{"formula": "L12 Ni3In", "xc": "DFT-HSE06", "magnetic moment [μ_B/atom]": 0.37}